Calculated properties

- bare TiN(100), WF6 adsorbed on a full inhibitor layer of acetylacetone (enol) (bound by Hacac → C5H7O2* + ½ H2; 3.4 per nm²), less one molecule per cell,, 1.78 nm² cell: rev-vdW-DF2//r²SCAN+rVV10 (remark: not checked against measurements; it binds more strongly between the inhibitors; its electronic state is in doubt; the adsorbed precursor is ionized, so this holds only at about one per cell) molecular adsorption energy (negative if bound) -1.01 eV